DFT results

PBEsol ΔSCF on r²SCAN+rVV10 geometries gives an N atom (in F4H3MoN2; bonded to H, N and Mo) of the adsorbed product of the step N-MoF5* + N2H4 → N-MoF4(NHNH2)* + HF (earlier: MoF6 binds at N-H and loses F as HF) on β-Si$_3$N$_4$(0001) surface with 6.0 NH$_2$ and 6.0 NH groups per nm² (surface concentration Γ = 0.67 nm⁻²) (remark: not checked against measurements; the product may have lower forms; less sure, as electrons probably drifted into a level that the hole pulls down) a core-level N 1s binding-energy shift (relative to N bonded to 2 H and N in gaseous N2H4) of -2.89 eV.
r²SCAN with spin–orbit coupling + Boltzmann transport with a constant mean free path predicts that tetragonal LiIrSn$_4$ (I4/mcm) (r2SCAN-relaxed structure) (remark: not checked against measurements) has a transverse orbital magnetoresistance Δρ/ρ (averaged over three axes, with field times mean free path at 100 T nm) of 4.7 %, a transverse orbital magnetoresistance Δρ/ρ (averaged over three axes, with field times mean free path at 1000 T nm) of 180 %, a longitudinal orbital magnetoresistance Δρ/ρ (averaged over three axes, with field times mean free path at 100 T nm) of 1.7 % and a longitudinal orbital magnetoresistance Δρ/ρ (averaged over three axes, with field times mean free path at 1000 T nm) of 25 %.
scalar-relativistic MP2 gives an isolated pair of neutral Ga and Cs atoms (lowest electronic state found, relative to the separate atoms) (remark: not checked against measurements) an interaction energy (1.6 Å apart) of 20.43 eV, an interaction energy (1.8 Å apart) of 10.29 eV, an interaction energy (2 Å apart) of 5.190 eV, an interaction energy (2.2 Å apart) of 2.496 eV, an interaction energy (2.4 Å apart) of 1.028 eV and an interaction energy (2.6 Å apart) of 0.237 eV.
r²SCAN + Landauer transport predicts that the Σ17 (223)/[1$\bar{1}$0] symmetrical tilt grain boundary in fcc rhodium (remark: this method missed its lab check; may not be converged) has a specific resistance of 0.368 fΩ m², a mean electron reflection probability of 45.3 % and a Landauer conductance per area of 1.232 ×10¹⁵ S/m².
rev-vdW-DF2 gives the Cu_n cluster (n = 4) on silylated α-cristobalite SiO$_2$(101) (OSiMe3 coverage 2.4 nm⁻², OH coverage 2.4 nm⁻²) (most stable structure located, not reacted with the substrate) (remark: the same calculation in r2SCAN+rVV10 missed its lab check; may include a change of the surface itself; an atom lies within the surface) an energy per atom relative to the bulk metal of 1.71 eV, a binding energy per atom against free atoms (positive if bound) of 1.89 eV and an energy to split into adsorbed clusters of 2 and 2 atoms of 0.87 eV.
LDA predicts that B/Y co-substituted wurtzite AlN with cation-site fractions of 12.5% B and 12.5% Y (fully relaxed, single Al$_{36}$B$_6$Y$_6$N$_{48}$ SQS) has a longitudinal sound speed along c at open circuit of 9.28 km/s.
HSE06 on r²SCAN+rVV10 geometries gives La/F co-doped ZrO$_2$ (antipolar o-phase, Pbca, 12.5% La on cation sites, 6.25% F on anion sites) (fully relaxed, single Zr$_{28}$La$_4$O$_{60}$F$_4$ SQS) (remark: not checked against measurements) a calculated band gap (counting any defect levels) of 5.34 eV.
ωB97M-V//PBE0-D3(BJ) predicts that the gas-phase reaction NiBr2 + SiH4 → NiHBr + SiH3Br (remark: not checked against measurements; the saddle lies below the separated products; oxidative addition wasn't searched) has an activation enthalpy at 298 K (one step, from separated reactants) of 61.5 kJ/mol, a Gibbs energy of activation at 298 K and 1 bar (one step, from separated reactants) of 94 kJ/mol, a Gibbs energy of activation at 500 K and 1 bar (one step, from separated reactants) of 117 kJ/mol and a Gibbs energy of activation at 700 K and 1 bar (one step, from separated reactants) of 139 kJ/mol.